Simulation summary

In the lab, AlO(OH) (diaspore, Pnma) shows a density of 3.4 g/cm³. With r2SCAN+D4, we obtain for gamma-aluminium oxide hydroxide in Cmc2$_{1}$ a mass per unit volume of 3.15 g/cm³ and an energy above the convex hull of competing phases of 12 meV atom⁻¹.

Calculations on triclinic F6 Hg1 K1 Sn1 in P1 with DFT (r2SCAN) (remark: without LO-TO splitting) yield an ω$_{max}$(Γ) of 615 cm^-1.

With linear response in PBEsol, we obtain for cubic Be2 Ir1 Li1 in Fm$\bar{3}$m an electron-phonon coupling strength of 0.48.

Calculations on La3Sb in Cmcm with DFT (r2SCAN) yield an E$_{form}$ of -0.8 eV/atom.

With DFT (r2SCAN), we obtain for MgHgIn in I4mm an E$_{form}$ of -0.1 eV/atom.

Calculations on orthorhombic As5 Cd2 Ga5 I4 in Imm2 with r2SCAN+rVV10 (remark: or more) yield a hole effective mass in the heaviest direction of 50 m0.

Calculations on trigonal Pd2 Sn1 Te6 in P$\bar{3}$m1 with DFT (r2SCAN) yield an E$_{form}$ of -0.3 eV/atom.

Calculations on Tl3VO4 in P63 with DFT (r2SCAN) yield a magnetization M of 0.0 Bohr magnetons per atom.